Computed values

1. Si dangling bond (backed by three Si) with added NH2 near the interface of SiO2 on Si0.75Ge0.25(001) strained to Si, distance from interface 2 into the Si<sub>0.75</sub>Ge<sub>0.25</sub>: 0.8 Å: r2SCAN (remark: one site in one model; its depth differs with its charge; this method missed its lab check) nitrogen-hydrogen bond length, charge state 0 1.010 Å, harmonic-approximation N-H stretch wavenumber ν̃ at q = 0 3580 1/cm, anharmonic N-H stretch LVM frequency, charge state 0 3438 1/cm, N-D stretch frequency in the harmonic approximation, charge state 0 2616 1/cm, anharmonic ν(N-D), q = 0 2539 1/cm
2. (100)-oriented orthorhombic Hf<sub>0.5</sub>Zr<sub>0.5</sub>O<sub>2</sub> on amorphous SiO<sub>2</sub>, O atom (bonded to 1 Si at 1.62 Å, 1 Hf at 2.14 Å and 1 Zr at 2.22 Å; 2.6 Å from the defect's centre; at the interface) at an O vacancy with added N (charge -1; 0.3 Å into the orthorhombic Hf0.5Zr0.5O2 from the interface) in a stack: r²SCAN ΔSCF on HSE06 geometries (remark: atoms' shifts narrowly missed their lab check; one small model of the interface; the alloy is an ordered stand-in) O 1s core-level binding-energy shift relative to the mean line inside the defect-free orthorhombic Hf<sub>0.5</sub>Zr<sub>0.5</sub>O<sub>2</sub> 0.16 eV
3. Ti substituting for Cu at the Σ5 (310)[001] symmetric tilt grain boundary in θ-CuAl2, 1.1 solute atoms/nm²: r²SCAN + Landauer transport (remark: this method missed its lab check on pure metals' clean boundaries; may include another fault beside the boundary; a lower, rearranged form isn't counted; may not be converged) Δγ<sub>GB</sub> (specific resistance change from the clean GB) 0.265 fΩ m², resistance-area product 0.767 fΩ m², average probability of electron reflection 41.5 %, Landauer conductance per unit area 0.5412 ×10¹⁵ S/m²
4. gas-phase reaction Hf(SiH3)4 → Hf(SiH3)3 + SiH3: a collision-limit estimate on ωB97M(2)//PBE0-D3(BJ) (remark: not checked against measurements) upper bound on log10(k∞/s⁻¹) at 400 °C -1.2
5. bilayer with PtSe<sub>2</sub> below and SnSSe above, AbC BaC stacking, SnSSe layered Se-Sn-S from the bottom, atomic planes listed from the bottom, A/B/C for anions, layers strained to share one in-plane unit cell: rev-vdW-DF2 with spin-orbit coupling (remark: not checked against measurements) theoretical electronic band gap 0.39 eV
6. wurtzite AlN (P63mc), Co on Al's site, net spin 3 μB at charge -1 and 2 μB at charge -2: DD-r²SCAN (remark: a real capture probably passes through an excited state; such barriers missed their lab check, and real ones can be far lower) classical electron trapping barrier from configuration-coordinate potential energy curves, defect charge -1 before capture 0.02 eV, non-radiative electron-capture barrier by Marcus theory, starting from charge state -1 0.02 eV
7. IGZO (No. 160), substitutional cerium on the gallium site (CeGa), ordered model, q = +1, n<sub>def</sub> = 1×10²⁰ cm⁻³, without phonon-carrier scattering: HSE06 (partly with r²SCAN force constants) + T-matrix and Boltzmann transport (remark: the same calculation in r2SCAN missed its lab check on dopants that give free carriers; the defect's scattering is probably a little low; the real, disordered material conducts heat much less well) κ<sub>lat</sub> perpendicular to c at room temperature 21.7 W/mK, lattice thermal conductivity along the c axis at room temperature 15.5 W/mK
8. the reaction N2O* → NO* + N* on Mo(110) precovered with 2.3 (EtCp) per nm², 1.75 nm² cell: optB88-vdW//rev-vdW-DF2 (remark: the same calculation in rev-vdW-DF2 missed its lab check on clean surfaces' barriers) E<sub>a</sub>,rev (from separately adsorbed products) 2.19 eV, transition-state energy referenced to the vapour-phase reactant -2.74 eV
9. reaction Ti(CH3)2Cp2* → Ti(CH3)2(Cp)* + (Cp)* on Si-terminated C54-TiSi2(111) precovered with 5.5 I per nm², 1.82 nm² of surface per periodic cell: rev-vdW-DF2 (remark: this method missed its lab check on clean surfaces' barriers; DFT didn't follow the whole path; it binds differently on the clean surface) transition-state energy relative to that on the clean surface, both referenced to the gas phase 0.43 eV
10. Sc-substituted Zn<sub>0.67</sub>Mg<sub>0.33</sub>O in the zinc blende structure, 8.33% of cation sites, charge-balanced by empty cation sites (4.17% of cation sites), zero pressure, one Zn<sub>26</sub>Mg<sub>16</sub>Sc<sub>4</sub>O<sub>48</sub> SQS: HSE06 on r²SCAN+rVV10 geometries (remark: this method missed its lab check) theoretical electronic band gap (counting any defect levels) 3.06 eV
11. columbium (No. 229), free-standing (110) slab, 1.17 nm thick,, 5 atomic planes, ordered array of 6.4 F adatoms per nm² on the upper surface: r2SCAN relaxed d_1,2 (top layer = 1) 2.277 Å, relaxed d_2,3 (top layer = 1) 2.342 Å, relaxed d_3,4 (top layer = 1) 2.354 Å
12. amorphous mixed oxide of indium, gallium and zinc in the atomic proportions 10:1:1, O atom (bonded to 4 In; 3.26 Å from the defect) at interstitial H (charge -1; as H on metal; nearest metals In at 1.8 Å, Zn at 2.7 Å, In at 2.9 Å, In at 3.3 Å and Ga at 3.3 Å): HSE06 on r²SCAN geometries (remark: such values missed their lab check; a learned potential made the glass; the structure isn't a minimum in HSE06; usually not the lowest form at this charge) ¹⁷O quadrupole coupling C_Q (eQV_zz/h) 2.36 MHz